{"formula": "amorphous InGaZnO4 quenched at 3 K/ps", "case": "Zn atom (with a share of the trapped electrons; neighbours O at 1.95, 1.99 and 2.04 Å; nearest metal Zn at 2.47 Å; 1.82 Å from the defect) at an O vacancy (charge 0; the missing O was bonded to 1 Ga and 3 Zn; nearest metals Ga at 1.6 Å, Zn at 1.8 Å, Zn at 1.8 Å, Zn at 3.1 Å and Ga at 3.4 Å)", "xc": "LAK on r²SCAN geometries", "remark": "such values missed their lab check; a learned potential made the glass", "⁶⁷Zn C_Q [MHz]": -15.8, "asymmetry ηQ of the quadrupole coupling tensor": 0.31}
{"formula": "α-quartz SiO2(0001) with 9.7 geminal silanols per nm²", "case": "etch step (*O)2SiF2 + H2(g) → (*O)SiHF2 + *OH (H2 breaking the Si-O back bond), 1.44 nm² cell", "xc": "transition-state theory on HSE06-D3(BJ)//r²SCAN+rVV10 with a ωB97M-V cluster correction", "remark": "r2SCAN+rVV10 missed its lab check on barriers; a higher saddle may lie on the way; a lower path may exist", "log10 of the rate of passage through the TS in s⁻¹ per free site from the gas-phase reactant at 1 Torr and 25 °C": -40.3, "log10 of the rate of passage through the TS in s⁻¹ per free site from the gas-phase reactant at 1 Torr and 250 °C": -21.3, "log10 of the rate of passage through the TS in s⁻¹ per free site from the gas-phase reactant at 1 Torr and 600 °C": -11.2}
{"formula": "*CCCHO → *CHCC + *O over Rh(211)", "xc": "RPBE//rev-vdW-DF2", "activation energy (Ea) relative to the adsorbed reactant state [eV]": 1.18}
{"formula": "Au", "sg": "Fm-3m", "case": "Te substituting for Au at the unstable stacking fault for 1/6[11-2] slip on (111)", "xc": "RPBE on r²SCAN geometries", "remark": "not checked against measurements", "segregation energy at the site closest to the fault plane (negative = bound) [eV]": -0.131}
{"formula": "S at the Σ7 (321)[-111] symmetric tilt grain boundary in fcc Cu", "case": "substituting for Cu, 4.18 solute atoms per nm²", "xc": "r²SCAN + Landauer transport", "remark": "this method missed its lab check on pure metals' clean boundaries; may not be converged", "segregation-induced change in GB specific resistance [fΩ m²]": 0.519, "areal resistance [fΩ m²]": 0.676, "mean electron reflectivity [%]": 43.6, "area-normalized Landauer conductance [×10¹⁵ S/m²]": 0.6448}
{"formula": "the reaction CH3NH* → CH3N* + H* on Mo(110)", "xc": "harmonic transition-state theory on optB88-vdW//rev-vdW-DF2", "remark": "the same calculation in rev-vdW-DF2 missed its lab check on barriers", "log10 kf(200 °C) in s⁻¹": 10.1, "log10 kf(300 °C) in s⁻¹": 10.6, "log10 kf(400 °C) in s⁻¹": 11.0, "log10 of the backward rate constant in site⁻¹ s⁻¹ at 300 °C and unit coverages": 0.3}
{"formula": "Ta(CH3O)5 adsorbate on Al3Ta(110), Al-terminated", "xc": "RPBE//rev-vdW-DF2", "remark": "the same calculation in rev-vdW-DF2 missed its lab check; some starts fell apart, so it may be short-lived", "chemisorption or physisorption energy (negative if bound) [eV]": -1.38, "formation energy ΔEf with respect to solid tantalum and gaseous CH4, H2O and H2 [eV]": 1.88}
{"formula": "bare AlN(10-10)", "case": "surface Al atom (bonded to 3 N, and to C of the adsorbate; 0.1 Å above the adsorbate-free surface's top heavy atom) beside intact adsorbed GaMe3, coverage 1.08 per nm²", "xc": "r²SCAN on r²SCAN+rVV10 geometries", "remark": "partly dissociated, with a bond stretched by over 18%; at best metastable, as a reacted form is lower", "ground-state Bader charge of Al [e]": 2.38, "net Bader charge of the core-ionized aluminum atom, core-hole charge included [e]": 2.59}
{"formula": "reaction Ru(PhEt)(chd)(g) + 2 H2(g) → Ru(s) + C6H6(g) + 4 C2H4(g)", "case": "PhEt: ethylbenzene, chd: 1,3-cyclohexadiene", "xc": "r²SCAN+rVV10//rev-vdW-DF2", "remark": "this method missed its lab check, putting depositions too far uphill", "electronic energy of reaction [eV]": 1.06, "thermodynamic driving force as ΔG of reaction at 200 °C, each gas at 1 bar [eV]": -0.84, "thermodynamic driving force as ΔG of reaction at 300 °C, each gas at 1 bar [eV]": -1.25, "thermodynamic driving force as ΔG of reaction at 400 °C, each gas at 1 bar [eV]": -1.65}
{"formula": "a-InGaZnO (In:Ga:Zn = 2:1:1)", "case": "O atom (bonded to 2 In, 1 Ga and 1 Zn; 2.79 Å from the defect) at an O vacancy holding one H (charge -1; as H on metal; the missing O was bonded to 1 In, 1 Ga and 1 Zn; nearest metals In at 2.2 Å, In at 2.6 Å, Ga at 3.3 Å, Zn at 3.6 Å and Ga at 3.8 Å)", "xc": "r2SCAN", "remark": "such values missed their lab check; a learned potential made the glass; it may ionize in a larger cell; metals trap two of the electrons, and in HSE06 such forms are almost never as stable as charge +1; includes a lasting rearrangement of the glass", "¹⁷O QCC (C_Q) [MHz]": -1.11, "asymmetry ηQ of the quadrupole coupling tensor": 0.58}
{"formula": "amorphous indium zinc oxide with an atomic In:Zn ratio of 1:3", "case": "In atom (bonded to 6 O; 2.66 Å from the defect) at interstitial H (charge +1; as a hydroxyl; nearest metals Zn at 2.4 Å, Zn at 2.4 Å, Zn at 2.4 Å, In at 2.5 Å and In at 2.7 Å)", "xc": "LAK on r²SCAN geometries", "remark": "such values missed their lab check, which had only other elements; a learned potential made the glass; the sign means little, as η is near 1", "¹¹⁵In NQCC (C_Q) [MHz]": 139}
{"formula": "NH2- and H-covered (10-10) face of GaN (one NH2 on each topmost gallium, one H on each topmost nitrogen)", "case": "etch step *Ga + *NH2 + HF(g) → *Ga-F + NH3(g) (HF turning NH2 into NH3), simulation box with 0.99 nm² in-plane area", "xc": "HSE06-D3(BJ)//r²SCAN+rVV10", "remark": "not checked against measurements", "adsorption energy of the pre-reaction complex (negative if exothermic) [eV]": -0.58, "reaction energy ΔEr (free reactants → free products) [eV]": -0.84, "reaction energy from separated reactants to adsorbed products [eV]": -1.26, "desorption energy E_des of the volatile product [eV]": 0.42}
{"formula": "amorphous HfO2 with 6.7×10¹⁴ OH/cm²", "case": "reaction O-H* + Hf(NMe2)4 → O-Hf(NMe2)3* + HNMe2 (Hf(NMe2)4 = tetrakis(dimethylamido)hafnium), in-plane cell area 1.19 nm², pressure of the gas 10 Pa", "xc": "transition-state theory on optB88-vdW//r²SCAN+rVV10", "remark": "not checked against measurements; one patch of a glass that a learned potential made; with estimated vibrations", "kB T² d ln k_des/dT for the gaseous product at 250 °C [eV]": 0.87, "decadic logarithm of the rate constant for release of the gaseous product from the surface in s⁻¹ at 250 °C": 10.8}
{"formula": "ligand exchange [Mo(H2O)6]³⁺ + F⁻ → [MoF(H2O)5]²⁺ + H2O in water", "xc": "LC-ωPBE-D3(BJ)/SMD//B3LYP-D4 with no outer waters", "remark": "the same calculation in ωB97M-V/SMD missed its lab check; the method's mean absolute error on like measurements is 8.8 log units", "decadic logarithm of the complexation constant at 25 °C": 21.0}
{"formula": "YAl3N4", "sg": "Cm", "case": "Cr atom occupying an Y lattice site (Cr_Y), alloy with ordered site occupancies", "xc": "DD-RSH-CAM", "remark": "this method missed its lab check on levels", "PL FWHM (300 K, hole capture, initial charge 0) [eV]": 0.67}
{"formula": "gas-phase dissociation Mo(NMe2)⁻ → Mo + NMe2⁻", "xc": "ωB97M-V//ωB97X-D3(BJ)", "remark": "not checked against measurements", "ΔE of dissociation at 0 K [eV]": 2.37}
{"formula": "Sb-substituted SiGe (F-43m, 0.926% Sb occupancy on the Si site, 2.2×10²⁰ cm⁻³)", "case": "atomically ordered alloy, neutral dopants on a regular lattice, r2SCAN cell of the dopant-free crystal, SOC off", "xc": "r2SCAN", "remark": "not checked against measurements", "energy of the L valley above the CBM (undoped) [eV]": 0.421, "shift of the L-point conduction band valley relative to EC after doping [eV]": 0.012}
{"formula": "W", "sg": "Im-3m", "case": "free-standing (111) nanofilm (thickness 1.83 nm), thickness of 20 atomic planes", "xc": "r2SCAN", "remark": "not checked against measurements", "formation energy per atom relative to the parent bulk crystal at 0 K [eV/atom]": 0.416, "excess energy normalized by the nominal surface area at 0 K [J/m²]": 3.82}
{"formula": "HfCl4 adsorbed on β-Si3N4(0001) carrying 6.0 Cl atoms and 6.0 NH groups per square nanometre", "case": "adsorbed without dissociation, 0.67/nm²", "xc": "r²SCAN+rVV10", "E_def,surf [eV]": 0.00, "adsorbate strain energy (distortion/interaction analysis) [eV]": 0.00, "interaction energy of the deformed adsorbate and surface [eV]": -0.33, "change in nonlocal dispersion energy on adsorption [eV]": -0.26, "adsorption-induced change in zero-point energy [eV]": 0.01, "largest harmonic wavenumber of the adsorbed species [cm-1]": 398}
{"formula": "gas-phase reaction Si(OMe)3(SMe) → Si(OMe)3 + SMe", "xc": "a collision-limit estimate on ωB97M(2)//PBE0-D3(BJ)", "remark": "not checked against measurements", "log10 k∞ (s⁻¹), upper bound, 200 °C": -24.5, "log10 k∞ (s⁻¹), upper bound, 300 °C": -16.9, "log10 k∞ (s⁻¹), upper bound, 400 °C": -11.6}
{"formula": "Al adatom on Al-terminated Cmmm Al2Ti(001)", "case": "no reconstruction, termination of lowest surface energy, lattice parameters a < b", "xc": "r2SCAN", "remark": "not checked against measurements; this ideal face wouldn't be stable in equilibrium", "hop-rate prefactor along [100] (Vineyard, harmonic approximation) [THz]": 6.1, "magnitude of the imaginary frequency at the saddle point, along [100] [THz]": 0.7}
{"formula": "diamond cubic Si", "case": "substitutional vanadium atom, charge -1, spin 1, about Td symmetry, nucleus: Si with 4 Si at 2.35 to 2.36 Å, 5.95 Å from the atom with the most spin, mean of 12 alike", "xc": "r²SCAN on HSE06 geometries", "Voronoi spin population of the atom [electrons]": -0.002}
{"formula": "4H-SiC (11-20) surface with all dangling bonds capped by H", "case": "reaction CH3(g) + H* → CH4(g) (abstraction by a radical) at a surface Si atom, slab model with a 1.07 nm² lateral cell", "xc": "rev-vdW-DF2//r²SCAN+rVV10", "remark": "not checked against measurements", "precursor-state adsorption energy before reaction (negative = bound) [eV]": -0.15, "net reaction energy including product desorption, from separated reactants to separated products [eV]": -0.91, "reaction energy from separated reactants to adsorbed products, before desorption [eV]": -1.05, "desorption energy of the gas-phase product [eV]": 0.14}
{"formula": "the gas-phase ligand exchange MoO2I2 + AlCl3 → MoO2ClI + AlCl2I", "xc": "collision-limit rate theory on PBE0-D3(BJ)//ωB97X-D3(BJ)", "remark": "not checked against measurements; no saddle was found, and the real rate may be far lower", "log10 of an upper bound on the high-pressure-limit rate coefficient in cm³ molecule⁻¹ s⁻¹ at 100 °C": -10.5, "log10 of an upper bound on the high-pressure-limit rate coefficient in cm³ molecule⁻¹ s⁻¹ at 200 °C": -10.2, "log10 of an upper bound on the high-pressure-limit rate coefficient in cm³ molecule⁻¹ s⁻¹ at 300 °C": -10.0, "log10 of an upper bound on the high-pressure-limit rate coefficient in cm³ molecule⁻¹ s⁻¹ at 400 °C": -9.9}
{"formula": "wurtzite ZnO", "sg": "P63mc", "case": "Ga on Zn's site next to Mg on Zn's site, charge +1, atom: O with 1 Ga at 1.88 Å, 1 Mg at 2.00 Å and 2 Zn at 2.03 Å, 1.9 Å from the defect", "xc": "HSE06 ΔSCF on r²SCAN geometries", "remark": "such values missed their lab check", "O 1s core-electron binding energy shift (ΔCEBE) relative to the pristine lattice [eV]": 1.10}
{"formula": "a shorted capacitor of polar (Pca21) Hf0.5Zr0.5O2 (001) between Mo(110) electrodes", "case": "8 cation planes thick, ordered alloy, bcc Mo strained to fit the film, abrupt single-domain model, polarization counted from cubic fluorite, with 1 O removed for each outermost cation at its top interface, polarized away from the top interface, at the interface that the polarization points toward", "xc": "r²SCAN+rVV10", "remark": "not checked against measurements", "areal number density of film Hf to electrode Mo contacts [per nm²]": 13.9, "minimum Hf(film)–Mo(electrode) interatomic distance d_min [Å]": 2.80, "average Hf–Mo contact length (Hf in the film, Mo in the electrode) [Å]": 3.25}
{"formula": "amorphous Al2O3 on amorphous SiO2", "case": "mean line of the regular Si atoms inside the amorphous SiO2 in a stack", "xc": "HSE06 ΔSCF", "remark": "one small model of the interface", "Si 2p photoelectron binding energy Eb (from the a-Al2O3 valence-band top, scale anchored to one experimental line) [eV]": 100.19}
{"formula": "reaction Mo(Cp)* → Mo* + (Cp)* on Si-terminated tetragonal MoSi2(112)", "xc": "harmonic transition-state theory on rev-vdW-DF2", "remark": "this method missed its lab check on barriers; a much lower path may exist", "log10 kf(200 °C) in s⁻¹": -17.6, "log10 kf(300 °C) in s⁻¹": -12.2, "log10 kf(400 °C) in s⁻¹": -8.4}
{"formula": "reaction Ti(NH2)CpCl2* → TiCpCl2* + NH2* on N/Ti-terminated TiN(100)", "xc": "rev-vdW-DF2", "remark": "this method puts whole depositions too far uphill", "reaction energy E_rxn, non-interacting separate adsorbates [eV]": 0.41}
{"formula": "P at the Σ5 (210)[001] symmetric tilt grain boundary in fcc Ir", "case": "1.21 solute atoms per nm²", "xc": "r2SCAN", "remark": "this method missed its lab check", "minimum segregation energy over all sites, relative to the most stable bulk Ir site (negative if bound) [eV]": -2.19}
{"formula": "molybdenite (MoS2)", "sg": "P6_3/mmc", "case": "Pb atom occupying a Mo lattice site (Pb_Mo)", "xc": "G0W0@r²SCAN + r²SCAN+rVV10 relaxation energies", "remark": "spin-orbit coupling matters here, and is left out; not converged with the cell's size; not checked against measurements", "(2-/-) CTL above the VBM [eV]": 0.97}
{"formula": "LaCl3(10-10)", "case": "reaction La* + 3 Cl* + THF(g) → La vacancy + LaCl3(THF)(g) at a top La atom (originally bonded to 8 Cl), 1.96 nm² cell", "xc": "r²SCAN+rVV10", "remark": "not checked against measurements", "overall energy of reaction per atom etched [eV]": 3.58}